Simulation summary

Within r2SCAN+rVV10, the reaction Si-CH3 + CH3OH → Si-OCH3 + CH4 of one molecule with one Si-CH3 bond in p-OSG (SiCOH) with 2 CH3 per 3 Si (cell composition Si₂₇C₁₈O₄₅H₅₄) (once the molecule has reacted with one 1.84 Å bond taken as typical, where the attacked silicon was bonded to 3 O and 1 C and the departing carbon to 3 H and 1 Si, making angles of 109°, 111° and 112° with the bond) (remark: the glass is a bond-switching model) is found to have a distance from the attacked Si to the molecule's O of 1.62 Å.
An O atom (bonded to 3 Ga; 2.32 Å from the defect) at an O vacancy with one H 2.4 Å away (charge -1; as H on metal; the missing O was bonded to 4 Ga; the metals nearest to the vacant site are Ga at 1.2 Å, Ga at 1.5 Å, Ga at 3.2 Å, Ga at 3.4 Å and Ga at 3.4 Å) in amorphous Ga₂O₃ (a-Ga₂O₃) was studied in LAK on r2SCAN geometries (remark: such values missed their lab check; a learned potential made the glass; metals trap two of the electrons), where its quadrupole coupling C_Q of ¹⁷O equals 2.19 MHz.
Within DD-RSH-CAM, Bi_Mg in rutile MgF₂ is found to have an emission width at 300 K (hole capture at charge 0) of 0.86 eV.
A Ga atom (with a share of the trapped electrons; neighbours O at 1.86, 1.90 and 1.98 Å; nearest metal Ga at 2.37 Å; 1.72 Å from the defect) at an O vacancy holding one H (charge -1; as H on metal; the missing O was bonded to 3 Ga; nearest metals Ga at 1.7 Å, Ga at 1.7 Å, Ga at 1.7 Å, Ga at 3.5 Å and Ga at 3.7 Å) in non-crystalline In–Ga–Zn oxide with [In]:[Ga]:[Zn] = 1:4:1 was studied in HSE06 on r2SCAN geometries (remark: such values missed their lab check; a learned potential made the glass; metals trap two of the electrons, and in HSE06 such forms are almost never as stable as charge +1; the sign means little, as η is near 1), where its quadrupole coupling C_Q of ⁷¹Ga equals -32.1 MHz and its field-gradient asymmetry η equals 0.90.
Within r2SCAN, a Ga atom (bonded to 5 O at 1.85 to 2.29 Å) in amorphous GaZnO_x (Ga/Zn = 1/5) (defect-free quenched configuration #6) (remark: such values missed their lab check; a learned potential made the glass) is found to have a quadrupole coupling C_Q of ⁷¹Ga of -13.5 MHz and a field-gradient asymmetry η of 0.88.
Cᵢ in InSb-I was studied in DD-RSH-CAM (remark: an unsure finite-size correction; a lower state may be missing; spin-orbit coupling matters here, and is left out; this method missed its lab check), where its transition level above valence band (+1/0) equals 0.29 eV and its transition level below conduction band (+1/0) equals 0.15 eV.
K_Ga in α-GaN (charge +1, spin 3/2, about Cs symmetry, nucleus: K with 5 N at 2.36 to 3.20 Å, part of the defect, 2.36 Å from the atom with the most spin) was studied in r2SCAN on HSE06 geometries (remark: a state with opposed spins is lower; the ground state is unsure; the isotropic part lacks core polarization), where its isotropic ³⁹K hyperfine coupling a equals 12.3 MHz and its axial ³⁹K hyperfine coupling b (A∥ = a + 2b) equals -1.20 MHz.
A Zn atom (bonded to 4 O at 1.93 to 2.00 Å) in amorphous In-Zn oxide (In:Zn = 1:5) (defect-free, quenched sample 3) was studied in HSE06 on r2SCAN geometries (remark: such values missed their lab check; a learned potential made the glass), where its quadrupole coupling C_Q of ⁶⁷Zn equals 10.2 MHz.
The reaction Si-N + H2 → Si-H + H-N of one molecule with one Si-N bond in non-crystalline Hf₂Si₂O₅N₂ (at one 1.68 Å bond picked for a low transition state, with the attacked Si bonded to 2 O and 2 N, and the leaving N to 2 Si and 1 Hf at angles of 121° and 128° to the bond) was studied in r2SCAN on r2SCAN+rVV10 geometries (remark: barely checked against measurements; a learned potential made the glass; other bonds change too; probably about 0.2 eV too low, to judge by coupled cluster on molecules; the search is unsure in glasses with a metal; includes the molecule's move from another atom, where it may react more easily; the attacked bond doesn't fully break), where its activation barrier (from the molecule's lowest state beside the bond) equals 1.18 eV.
A gain peak (mostly the symmetric C-H stretch of CH3 bonded to Si) in the infrared difference spectrum (after less before, reacting groups only, field normal to the surface, 20 cm-1 line width) of the step N-H* + SiMe3(NMe2) → N-SiMe3* + HNMe2 on saturated AlN(101̄0) with one Al–NH₂ bond per topmost Al and one N–H bond per topmost N (in-plane cell area of 0.9 nm²) was studied in r2SCAN+rVV10 (remark: not checked against measurements; the product may have lower forms), where its infrared intensity gained (per cell, as that of one line of the same height) equals 2.9 km/mol.
Within r2SCAN+rVV10, the reaction Si-CH3 + H2S → Si-SH + CH4 of one molecule with one Si-CH3 bond in carbon-doped oxide (SiCOH) with one CH3 for every three Si (amorphous Si₃₀C₁₀O₅₅H₃₀ model) (at the saddle point for cleavage of one 1.84 Å bond selected for a low-lying TS, attacked Si coordinated to 3 O and 1 C, departing C to 3 H and 1 Si at 109°, 111° and 112° relative to that bond) (remark: the glass is a bond-switching model) is found to have an imaginary wavenumber with the rest of the glass held still of 769 cm-1, a distance from the attacked Si to the leaving C of 2.13 Å, a distance from the attacked Si to the molecule's S of 2.46 Å, a distance from the molecule's S to the transferred H of 1.80 Å and a distance from the leaving C to the transferred H of 1.30 Å.
A Zr atom (bonded to 6 O at 2.03 to 2.31 Å; 2.5 Å from the defect's centre; 4.1 Å into the amorphous ZrO2 from the interface) at an O vacancy (charge +1; spin moment 1 μB; 5.6 Å into the amorphous ZrO2 from the interface) in a stack of ZrO₂ on Al₂O₃ (both amorphous) was studied in HSE06 (remark: one small model of the interface; includes a wider rearrangement of the stack), where its intrinsic-atomic-orbital (IAO) charge of Zr (ground state) equals 1.32 e.
An O atom (bonded to 3 In and 1 Ga; 3.99 Å from the defect) at an O vacancy (charge +2; the missing O was bonded to 2 In and 2 Ga; nearest metals Ga at 2.3 Å, Ga at 2.3 Å, In at 2.4 Å, In at 2.4 Å and In at 3.6 Å) in amorphous InGaO_x (In/Ga = 2/1) was studied in r2SCAN (remark: not checked against measurements; a learned potential made the glass; without the cell's charged background, about 0.2 eV higher per unit of positive charge; with the core hole its sign may differ), where its initial-state O 1s binding-energy shift (relative to its element's mean in the defect-free film) equals 0.68 eV and its initial-state O 1s binding-energy shift (relative to the same atom without the defect) equals 0.61 eV.
Within RPBE, a single Mo adatom at an A step (with a square microfacet) of fcc Co(111) (remark: the same calculation in r2SCAN+rVV10 missed its lab check on metal adatoms; the adatom is metastable, as it's lower once it enters or rearranges the surface; functionals disagree on its spin) is found to have an adsorption energy at the step's foot, from the free atom (negative if bound) of -4.196 eV.
wurtzite AlN with 16.7% Ca and 16.7% Hf on the cation sublattice ((0001) film, +3% biaxial strain, Al₃₂Ca₈Hf₈N₄₈ SQS cell, homogeneous polarization switching via the h-BN-like structure) was studied in r2SCAN+rVV10, where its mean travel of the anions relative to the cations equals 0.936 Å and its effective charge of an anion over its travel equals -3.14 e.
Within PBEsol on HSE06 geometries, the Al_Si-F_O associate in ZrSiO₄ [I4₁/amd, No. 141] (charge -1, spin 1/2, about Cs symmetry, nucleus: Zr with 7 O at 2.16 to 2.34 Å and 1 F at 2.25 Å, with the most spin) (remark: not checked against measurements) is found to have a quadrupole coupling eQVzz/h of ⁹¹Zr of -37.1 MHz.
A C atom (bonded to H, 2 C and Hf; one of 5 alike) of intact adsorbed HfCp(NMe2)3 on hydroxylated m-HfO₂(1̄11) slab with 2.3 singly coordinated and 2.3 bridge-bonded OH groups per nm² of surface (adsorbate coverage of 0.76 per nm²) was studied in PBEsol ΔSCF on r2SCAN+rVV10 geometries (remark: not checked against measurements), where its core-level C 1s binding-energy shift (relative to C bonded to H, 2 C and Hf in gaseous HfCp(NMe2)3) equals 0.01 eV.
Interstitial Fe in β-Si3N4 [P63/m] (charge +1, 3 unpaired electrons) was studied in PBEsol (partly with r2SCAN force constants) + T-matrix (remark: not checked against measurements; the defect's scattering is probably a little low; a charged defect's resonance can depend on the cell's size; leaves out scattering by the defect's spin or reorientation; this method makes the pure crystal's conductivity far too high), where its lowest resonant phonon-scattering frequency (sharp or broad, from the scattering phase shifts) equals 3.6 THz.
Within LAK on r2SCAN geometries, a Ga atom (neighbours O at 1.79, 1.82, 1.83 and 1.85 Å; nearest metal Ga at 2.91 Å; 4.41 Å from the defect) at an O vacancy holding one H (charge 0; as H on metal; the missing O was bonded to 2 In and 1 Ga; nearest metals Ga at 1.8 Å, In at 2.3 Å, Zn at 2.9 Å, In at 3.0 Å and Ga at 3.1 Å) in low-density a-InGaZnO₄ (ρ = 4.75 g/cm³) (remark: not checked against measurements; a learned potential made the glass; the isotropic part lacks core polarization; this form is never the stable one in HSE06) is found to have an isotropic ⁶⁹Ga hyperfine coupling of 61.7 MHz, a principal ⁶⁹Ga hyperfine value (smallest in size) of 57.7 MHz, a principal ⁶⁹Ga hyperfine value (middle in size) of 58.0 MHz and a principal ⁶⁹Ga hyperfine value (largest in size) of 69.6 MHz.
polar o-Hf₀.₂₅Zr₀.₇₅O₂ with 3.12% of the cations replaced by Ca and 1.56% of the O sites left vacant as compensation (zero stress, one Zr₂₄Hf₇CaO₆₃ SQS supercell, best unconstrained minimum-energy path found for switching 32 f.u.) was studied in r2SCAN+rVV10 (remark: not checked against measurements), where its switching barrier equals 32.7 meV per formula unit.
ZnO (P63mc) with Br on 1.39% of the O sites (5.9×10²⁰ cm⁻³) (periodic array of neutral dopants, at the undoped r2SCAN lattice, no spin-orbit coupling) was studied in TASK on r2SCAN geometries (remark: the same calculation in HSE06 missed its lab check), where its Fermi level above the valence band edge equals 2.836 eV, its rise of the absorption edge equals 0.863 eV, its optical effective mass of the electrons equals 0.397 m_e and its unscreened plasma energy equals 1.43 eV.
Within r2SCAN molecular dynamics, the recoil ejection of H from the surface of hydroxylated MgO(111), with 13.1 bridging OH per nm² (PKA: outermost H with 1 H–O bond to the surface, direction: outward normal, cell: 0.91 nm², temperature: 0 K) (remark: not checked against measurements) is found to have an outward kinetic energy left to the H once it has escaped (estimated after a recoil of 5.644 eV) of 0.09 eV and an outward kinetic energy left to the H once it has escaped (estimated after a recoil of 7.775 eV) of 2.34 eV.
the reaction Ir(C2H4)2(Cp)* + O* → Ir(cyclo[CCHCHCHCH])(C2H4)2* + OH* on Ir(111) precovered with 7.4 O per nm² (in-plane cell area 1.61 nm²) was studied in harmonic transition-state theory on optB88-vdW//rev-vdW-DF2 (remark: the same calculation in rev-vdW-DF2 missed its lab check on clean surfaces' barriers; may be too fast, as any rise to the separated fragments isn't counted), where its log10 of the forward rate constant in s⁻¹ (200 °C, per site at unit coverages) equals 5.7, its log10 of the forward rate constant in s⁻¹ (300 °C, per site at unit coverages) equals 7.1 and its log10 of the forward rate constant in s⁻¹ (400 °C, per site at unit coverages) equals 8.1.
Within PBEsol ΔSCF on r2SCAN+rVV10 geometries, a surface Si atom (bonded to 4 Ni and Si, and to Co of the adsorbate; 0.1 Å above the adsorbate-free surface's top heavy atom; one of 2 alike) beside intact adsorbed CoCp2 on clean (010)-oriented NiSi surface (Pnma convention, b shorter than a and c) (adsorbate coverage of 0.89 per nm²) (remark: its lab check passed, but had no case like this; the thin slab distorts; the surface is metastable, as it has a lower form; partly dissociated, with a bond stretched by over 18%; a bond of the surface opens) is found to have a core-level Si 2p3/2 binding energy (from the Fermi level, calibrated to one measured line) of 99.32 eV and a core-level Si 2p3/2 binding-energy shift (relative to the substrate's own line) of -0.44 eV.